{"formula": "tetragonal TiIr₄Zn₂Ga", "sg": "#123", "case": "Nb_Ti, 1 in 4", "xc": "SOGGA", "DOS within ~0.4 eV of EF [states/eV per atom]": 0.183}
{"formula": "fluorite-type nickel disilicide", "case": "Rh_Si, 1 in 32", "xc": "PBEsol", "remark": "doubtful", "substitution energy [eV]": -1.3}
{"formula": "Nb2TiSe6", "case": "P substituting for Se (next to 1 Nb and 2 Ti) in a sheet, 1 in 18", "xc": "PBEsol", "DOS within ~0.4 eV of EF [states/eV per atom]": 0.489}
{"formula": "monoclinic Ag₃LaGa₂O₆", "sg": "#12", "xc": "PBEsol", "remark": "doubtful", "harmonic mean of the directional hole effective masses [m_e]": 1.567}